Calculated properties

When an indium antimony telluride(10-10) slab (P-3m1, trigonal) (11.2 Å film) is calculated with r2SCAN meta-GGA (remark: doubtful), the density of states within about 0.2 eV of the Fermi energy is 0.335 states/eV per atom.

We ran vdW-DF-cx on a slab model of the (100) surface of CaZn2AlSi (about 12 Å thick ({100} on the underlying tetragonal axes), with Ba for the outermost Ca) (remark: doubtful) and found that its density of states within about 0.2 eV of the Fermi energy is 0.345 states/eV per atom.

When a NiBi2(001) slab (Pa-3, cubic) (9.7 Å film) is calculated with DFT-LDA, the density of states within about 0.2 eV of the Fermi energy is 0.553 states/eV per atom.

When a V7Si(100) slab (I4/mmm, tetragonal) (10.5 Å film) is calculated with r2SCAN meta-GGA, the density of states within about 0.2 eV of the Fermi energy is 1.238 states/eV per atom.

We ran r2SCAN meta-GGA on a Sc2Pt4AlSi(010) slab (Amm2, orthorhombic) (7.1 Å film) and found that its density of states within about 0.2 eV of the Fermi energy is 0.427 states/eV per atom.

We ran DFT-LDA on a TiCuSb(001) slab (I4/mmm, tetragonal) (13.4 Å film) and found that its density of states within about 0.2 eV of the Fermi energy is 0.720 states/eV per atom.

When a Ta3Al(001) slab (Cmcm, orthorhombic) (7.0 Å film) is calculated with r2SCAN meta-GGA, the density of states within about 0.2 eV of the Fermi energy is 0.798 states/eV per atom.

When the (100) surface of ScTi2PtN (I4/mcm) (11.4 Å film) is calculated with r2SCAN+SOC, the density of states within about 0.2 eV of the Fermi energy is 0.523 states/eV per atom.